{"compound": "LiAl3", "space_group": "I4/mmm", "system": "(100) surface, 12.1 Å film", "method": "PBE", "workfunction [eV]": 4.08}
{"compound": "Cd2HfSnO6", "space_group": "Cm, #8", "method": "revPBE", "electron effective mass m* [m₀]": 0.26}